Computed values

According to rev-vdW-DF2, 5L-MoS₂ in the AbA/BcB/AbA/CaC/AbA stacking configuration (stacking listed bottom to top, anions in uppercase) (remark: not checked against measurements) has a valence band maximum relative to the vacuum above of -5.512 eV and a conduction band minimum relative to the vacuum above of -4.582 eV. At the HSE06 on r2SCAN+rVV10 geometries level, WS₂ (6 ML, layer sequence AbA BcB AbA BcB AbA BcB) (stacking listed bottom to top, anions in uppercase) (remark: not checked against measurements) shows a valence band maximum relative to the vacuum above (at Γ) of -5.528 eV, a share of the valence band maximum on layer 1 from the bottom of 4 %, a share of the valence band maximum on layer 2 from the bottom of 18 %, a share of the valence band maximum on layer 3 from the bottom of 29 %, a share of the valence band maximum on layer 4 from the bottom of 31 % and a share of the valence band maximum on layer 5 from the bottom of 16 %. According to r2SCAN+rVV10, a 4-layer stack of BN in Ab Ca Ac Cb stacking (sites lettered from the bottom, anions in capitals) (remark: not checked against measurements) has a valence band maximum relative to the vacuum above (at 0.93 of the way from Γ to K) of -5.990 eV, a share of the valence band maximum on layer 1 from the bottom of 5 %, a share of the valence band maximum on layer 2 from the bottom of 45 %, a share of the valence band maximum on layer 3 from the bottom of 45 %, a share of the valence band maximum on layer 4 from the bottom of 5 % and a conduction band minimum relative to the vacuum above (at M) of -1.052 eV.